First-principles data

With r²SCAN+U, we obtain for NbVF6 (P-1) a mean Bader basin volume (Nb) of 10.7 Å³, a mean Bader basin volume (V) of 10.0 Å³ and a mean Bader basin volume (F) of 15.5 Å³.
Calculations on NbIrGa (P-6m2) with r²SCAN yield a mean Bader basin volume (Nb) of 13.3 Å³, a mean Bader basin volume (Ir) of 19.8 Å³ and a mean Bader basin volume (Ga) of 13.2 Å³.
With r²SCAN, we obtain for NaCuTe (P4/nmm) a mean Bader basin volume (Na) of 9.8 Å³, a mean Bader basin volume (Cu) of 15.5 Å³ and a mean Bader basin volume (Te) of 42.3 Å³.
Calculations on SrZnF4 (P21/c) with r²SCAN yield a mean Bader basin volume (Sr) of 16.4 Å³, a mean Bader basin volume (Zn) of 9.2 Å³ and a mean Bader basin volume (F) of 14.2 Å³.
With r²SCAN, we obtain for Ti4IrIn (C2/m) a mean Bader basin volume (Ti) of 13.2 Å³, a mean Bader basin volume (Ir) of 24.9 Å³ and a mean Bader basin volume (In) of 22.9 Å³.
With r²SCAN+rVV10, we obtain for K7BiO2 (Cmmm) a mean Bader basin volume (K) of 24.4 Å³, a mean Bader basin volume (Bi) of 90.2 Å³ and a mean Bader basin volume (O) of 22.1 Å³.
Calculations on Sc8CTe3Se3 (R-3m) with r²SCAN yield a mean Bader basin volume (Sc) of 13.1 Å³, a mean Bader basin volume (C) of 19.9 Å³, a mean Bader basin volume (Te) of 41.7 Å³ and a mean Bader basin volume (Se) of 33.4 Å³.
With r²SCAN, we obtain for LaMgNiSi2 (I-4m2) a mean Bader basin volume (La) of 21.6 Å³, a mean Bader basin volume (Mg) of 5.6 Å³, a mean Bader basin volume (Ni) of 17.4 Å³ and a mean Bader basin volume (Si) of 23.7 Å³.
Calculations on Sr2CaTeO6 (R-3) with r²SCAN yield a mean Bader basin volume (Sr) of 17.0 Å³, a mean Bader basin volume (Ca) of 10.9 Å³, a mean Bader basin volume (Te) of 8.2 Å³ and a mean Bader basin volume (O) of 14.4 Å³.
Calculations on ordered Sr1.5Ca3.5Pd2 (C2/m) with r²SCAN yield a mean Bader basin volume (Sr) of 25.3 Å³, a mean Bader basin volume (Ca) of 22.0 Å³ and a mean Bader basin volume (Pd) of 52.6 Å³.
With r²SCAN, we obtain for Ti2MoPt (Fm-3m) a mean Bader basin volume (Ti) of 9.5 Å³, a mean Bader basin volume (Mo) of 18.8 Å³ and a mean Bader basin volume (Pt) of 23.5 Å³.
With r²SCAN, we obtain for Ti8C3N4 (C2/m) a mean Bader basin volume (Ti) of 8.9 Å³, a mean Bader basin volume (C) of 12.8 Å³ and a mean Bader basin volume (N) of 11.4 Å³.